Task: estimate the DFT (LDA) result for a (010)-oriented surface of TlInF$_{3}$ (C2/m, #12) (8.7 Å film) (remark: doubtful: it includes the strain energy of another functional's geometry).
Answer: surface energy 0.48 J/m²

Task: estimate the PET-MAD-S 1.6 (machine-learned potential) result for CsRbCaCl$_{4}$ (I4mm, #107).
Answer: bulk modulus 19 GPa